Calculated properties

crystal	functional	remark	result
amorphous Si78B22 oxynitride with 70% N	r²SCAN	a learned potential made the glass	static dielectric constant 7.04
amorphous Sb41S36Se23	r2SCAN+rVV10	a learned potential made the glass	density 4.553 g/cm³; Young's modulus 20.1 GPa; mean coordination 2.52; mean bond length 2.558 Å; formation energy -0.198 eV/atom